r2SCAN+rVV10 run on amorphous SiO₂ slab bearing 4.1 OH per square nanometer of surface, band of the wag of CH2 bonded to two C (one mode per cell) at the reacting site after the step O-H* + Si(nPr)(OMe)3 → O-Si(nPr)(OMe)2* + MeOH, slab model with a cell area of 1.5 nm² (remark: one small patch, and a learned potential made the glass; the product may have lower forms) finished: share of the assigned vibration in the band = 63 %